{"formula": "an O vacancy near the interface of amorphous La2O3 on amorphous SiO2", "case": "1.6 Å into the amorphous SiO2 from interface 1", "xc": "TASK", "remark": "one site in one model; a metastable level in HSE06; the defect moves or rebonds away from this site; a nearby site is lower; a lower state of another sort isn't counted; the same calculation in HSE06 missed its lab check", "trap energy ET − EV for the +2/+1 transition, with respect to the a-La2O3 valence band [eV]": 4.47}